First-principles data

- AlN(0001), with OH on three in four of the top Al atoms and H2O on the rest, after adsorbing 4.0 HF per nm², removal of one surface atom as NH3(g), 1.00 nm² cell: rev-vdW-DF2//r2SCAN+rVV10 (remark: not checked against measurements; a rebuilt layer, which a real surface needn't reach; an upper bound; the polar slab has an unscreened field; the starting surface has a lower form) E_rem, lowest value among the sites found, any ligands sourced from the surface 2.05 eV
- gaseous W(CO)5(NCMe), name: (acetonitrile)pentacarbonyltungsten: G0W0@ωB97X-D3(BJ)//ωB97X-D3(BJ) (remark: not checked against measurements) binding energy of occupied level 19, counted from the highest, with levels of like energy grouped 34.0 eV
- AlH3(N(CH3)3) adsorbed on the Al/Co-terminated (110) surface of CoAl, precovered with 3.3 CH2CHCH2/nm², cell cross-section 0.91 nm^2: r2SCAN+rVV10//rev-vdW-DF2 (remark: the same calculation in rev-vdW-DF2 missed its lab check on clean surfaces; it may split as it lands; the slab's lower magnetic state isn't used) ΔE_ads relative to the clean surface (positive = weaker adsorption) 0.60 eV
- interstitial H near the Si(001)/Al2O3 interface, 0.5 Å into the amorphous Al2O3 from interface 1, the upper (001) face of Si against Al2O3, bonded to 1 O at charge +1, bonded to 1 Al at charge -1: HSE06 (remark: one site in one model; its depth differs with its charge; this method missed its lab check) thermodynamic charge-state transition energy (+1/-1) from the top of the silicon valence band 1.04 eV, E_CBM(Si) − ε(+1/-1) 0.09 eV, E(+1/-1) − EV, with EV of amorphous Al2O3 3.27 eV, CTL (+1/-1) depth below the a-Al2O3 CBM 2.17 eV
- amorphous In-Ga-Zn oxide (In:Ga:Zn = 1:2:1), Ga atom (bonded to 4 O; 3.92 Å from the defect) at interstitial H (charge +1; as a hydroxyl; nearest metals Ga at 2.3 Å, Ga at 2.4 Å, In at 2.8 Å, Ga at 2.9 Å and In at 3.0 Å): HSE06 on r2SCAN geometries (remark: such values missed their lab check; a learned potential made the glass; includes a lasting rearrangement of the glass) C_Q(⁷¹Ga) -13.2 MHz
- uncovered (111) face of nickel, surface Ni atom (bonded to 9 Ni, and to N of the adsorbate; 0.1 Å above the adsorbate-free surface's top heavy atom; one of 4 alike) beside the adsorbed product of the step N2H4 → NH2* + NH2* (N2H4 dissociates at its N-N bond), surface concentration Γ = 1.20 nm⁻²: PBEsol ΔSCF on r2SCAN+rVV10 geometries (remark: the product may have lower forms; about the mean of a spin-split line) Ni 2p3/2 core-level shift with respect to the substrate line 0.09 eV
- Ge (space group Fd-3m), Cr substituting for Ge at the 30° Shockley partial, Burgers vector 1/6⟨112⟩, line along ⟨110⟩, glide plane (111), core structure: glide set, with its core atoms paired along the line, one defect per 16.1 Å of line: dielectric-dependent r2SCAN hybrid on r2SCAN geometries (remark: the same calculation in r2SCAN missed its lab check in Si; an electronic state is unsure) defect–dislocation binding energy for q = -1, positive for attraction 0.82 eV
- amorphous InGaZnO4, reaction Zn-O + H2S → Zn-SH + H-O of one molecule with one Zn-O bond, at one 1.92 Å bond picked as typical, with the attacked Zn bonded to 4 O, and the leaving O to 1 Ga, 1 Zn and 1 In at angles of 110° and 113° to the bond, with the molecule beside it, before it reacts: r2SCAN+rVV10 (remark: a learned potential made the glass; other bonds change too) d(Zn–O) between the attacked and leaving atoms 2.00 Å, r(Zn_attacked–S_molecule) 2.22 Å, internuclear distance r from the transferred H to the S of the attacking molecule 1.34 Å, O(leaving)–H(transferred) distance 2.61 Å
- CoCp(CO)2 adsorbed on fluorinated rutile SnO2(110), with 4.7 terminal F and 4.7 bridging F per nm², coverage 0.78 per nm², intact: r2SCAN+rVV10 (remark: the gap nearly closes, so it's sensitive to the cell and method) dispersion component of the adsorption energy from the nonlocal correlation functional -0.42 eV
- a-Al2O3/a-InGaZn4O7 stack, O atom (bonded to 3 Al at 1.73 to 1.96 Å; 5.4 Å into the amorphous Al2O3 from the interface) in a stack: PBEsol ΔSCF on HSE06 geometries (remark: atoms' shifts narrowly missed their lab check; one small model of the interface) EB − ⟨EB⟩ for O 1s (average taken inside the amorphous Al2O3) 0.09 eV, O 1s BE shift due to initial-state effects, relative to the average BE inside the a-Al2O3 layer 0.01 eV, O 1s final-state shift vs. the mean BE inside the a-Al2O3 layer 0.08 eV
- Mg/Hf co-substituted wurtzite Al0.75Sc0.25N with cation-site fractions of 8.33% Mg and 8.33% Hf, cell relaxed to zero stress, single Al28Sc12Hf4Mg4N48 SQS, all units switched together via the layered hexagonal phase: LDA (remark: not checked against measurements) switching barrier Eb 21.8 meV per formula unit, relative energy of the reversed state (initial state = 0, dopants not redistributed) 5.0 meV per formula unit, spontaneous polarisation along c, taken as half the switched charge 100.3 μC/cm2
- amorphous In-Zn-O with In:Zn = 1:3, O atom (bonded to 1 In and 3 Zn; 3.87 Å from the defect) at an O vacancy with one H 2.4 Å away (charge -1; as H on metal; the missing O was bonded to 1 In and 3 Zn; the metals nearest to the vacant site are In at 1.7 Å, Zn at 1.8 Å, Zn at 2.0 Å, Zn at 2.3 Å and In at 3.3 Å): r2SCAN (remark: such values missed their lab check; a learned potential made the glass; it may ionize in a larger cell; metals trap two of the electrons, and in HSE06 such forms are almost never as stable as charge +1; the sign means little, as η is near 1) oxygen-17 quadrupolar coupling C_Q 2.02 MHz, asymmetry parameter η of the electric field gradient tensor 0.91
- reaction Ru(cod)(CO)3* → Ru(cod)(CO)2* + CO* on Ru(0001) precovered with 7.5 NH per nm², 1.59 nm² cell, cod: 1,5-cyclooctadiene: r2SCAN+rVV10//rev-vdW-DF2 (remark: the same calculation in rev-vdW-DF2 missed its lab check on clean surfaces' barriers; it may split as it lands; the layer has a lower arrangement that the search missed) Ea from the adsorbed reactant 0.12 eV
- transition state 1 of F⁻-driven Si-N bond cleavage in Si(NH2)3-NH2 (cluster model of Si3N4) in water, no further explicit waters, etchant at 1 mol/L, associative path; at this point: Si-F forms: B3LYP-D4/C-PCM length of the Si–N bond to the leaving group 1.744 Å, imaginary frequency magnitude 178 cm⁻¹, Si-F distance (forming bond) 2.355 Å, entering group–reaction centre–leaving group angle 79 degrees
- amorphous In-Zn-O with In:Zn = 2:1, O atom (bonded to 2 In and 1 Zn at 1.89 to 2.21 Å), non-defective cell, melt-quench realization 6: LAK on r2SCAN geometries (remark: such values missed their lab check; a learned potential made the glass) oxygen-17 quadrupolar coupling C_Q 4.25 MHz
- reaction SiH3N(CH3)2* → SiH2N(CH3)2* + H* on Si-terminated IrSi(011) (axes b < a < c) precovered with 7.6 Cl per nm², cell cross-section 1.57 nm^2: rev-vdW-DF2 (remark: this method missed its lab check on clean surfaces' barriers; the layer rearranges into a higher form than its reference, and a lower one may exist; it binds differently on the clean surface; the clean surface's value is doubtful) ΔETS relative to the clean surface (gas-phase reference for both) 1.41 eV
- surface decomposition of CH3CCHCCH3* to CH3CCHCCH2* + H* on the Al termination of Ni2Al3(10-11): harmonic transition-state theory on r2SCAN+rVV10//rev-vdW-DF2 (remark: the same calculation in rev-vdW-DF2 missed its lab check on barriers) log10 of the rate constant of the forward reaction in s⁻¹ at 200 °C 1.2, log10 of the rate constant of the forward reaction in s⁻¹ at 300 °C 3.2, log10 of the rate constant of the forward reaction in s⁻¹ at 400 °C 4.6, log10 of the reverse rate coefficient in s⁻¹ per surface site at 300 °C, for unit coverages of the reacting species 3.2
- free-standing (-111) slab of monoclinic (P21/c) ZrO2 with 6 cation layers, Zr-site Sc doping at mid-thickness, 2 Sc and 1 vacant O site per 44 Å² of film, uncapped: r2SCAN+rVV10 (remark: not checked against measurements) Sc dopant solution energy vs. bixbyite Sc2O3 taken in and monoclinic ZrO2 expelled 0.801 eV per Sc, doping-induced change in vacuum-level offset (absolute value) 0.12 eV
- (benzene)(1,3-cyclohexadiene)ruthenium adsorbed on bare Cu2O(111), associative (non-dissociative) adsorption at 0.81 nm⁻²: HSE06-D3//r2SCAN+rVV10 (remark: not checked against measurements; partly dissociated, with a bond stretched by over 18%; the surface is metastable, as it has a lower form) adsorption energy, negative when adsorption is favourable -2.04 eV
- heavily vanadium-doped germanium (Fd-3m, 3.12% of sites substituted, 1.4×10²¹ cm⁻³), non-SOC calculation, ordered array of neutral impurities, host at its undoped r2SCAN lattice constants, conduction band edge defined at L: LAK on r2SCAN geometries (remark: not checked against measurements) doping-induced valence-band-edge shift ΔEv for the lowest split component (majority spin) -0.264 eV, spectral weight w of the lowest-lying sublevel of the majority-spin valence-band edge 75 %, ΔE on doping, 2nd-lowest split VBM level (majority spin) 1.361 eV, majority-spin spectral weight of the second-lowest level of the split valence band edge 9 %, shift on doping of the third-lowest level into which the valence band edge splits, majority spin 1.807 eV, spectral weight of the third-lowest level into which the valence band edge splits, majority spin 12 %
- amorphous In-Ga-O with In:Ga = 1:1, O atom (bonded to 1 In and 2 Ga; 3.72 Å from the defect) (the higher in coupling of 2 such) at interstitial H (charge -1; as a hydroxyl; nearest metals In at 2.4 Å, Ga at 2.6 Å, In at 2.8 Å, Ga at 3.1 Å and Ga at 3.3 Å): r2SCAN (remark: such values missed their lab check; a learned potential made the glass; metals trap two of the electrons, and in HSE06 such forms are almost never as stable as charge +1) oxygen-17 quadrupolar coupling C_Q 4.72 MHz, asymmetry parameter η of the electric field gradient tensor 0.46
- gaseous Si(NEt2)(OMe)2, name: (diethylamido)dimethoxosilicon: binary-encounter-Bethe (BEB) theory on G0W0 levels//ωB97X-D3(BJ) (remark: not checked against measurements) total electron impact ionisation cross-section at 8 eV 0.0745 Å², total electron impact ionisation cross-section at 10 eV 0.494 Å², total electron impact ionisation cross-section at 12 eV 1.21 Å², total electron impact ionisation cross-section at 15 eV 3.62 Å², total electron impact ionisation cross-section at 20 eV 9.39 Å², total electron impact ionisation cross-section at 30 eV 18.1 Å²
- aqueous Si(OH)2F-OSi(OH)3 + H3PO4 reaction (Si–O cleavage, SiO2 cluster model), with 6 extra explicit water molecules and 1 M etchant, via an associative route: B3LYP-D4/C-PCM (remark: this method missed its lab check) ΔG(lower → upper point) at T = 25 °C using the barrier-determining pair from ωB97M-V 38.4 kJ mol⁻¹
- loss of cyclo[CCH2CH2CHCHCH2CH2CH] from adsorbed Ir(cyclo[CCH2CH2CHCHCH2CH2CH]), leaving adsorbed Ir and adsorbed cyclo[CCH2CH2CHCHCH2CH2CH], on iridium(111) covered beforehand with 3.9 N per nm², cell cross-section 1.03 nm^2: rev-vdW-DF2 (remark: this method missed its lab check on clean surfaces' barriers; a lower path may have been missed; DFT didn't follow the whole path; the saddle is mainly another motion than the bond's breaking) Ea from the adsorbed reactant 2.99 eV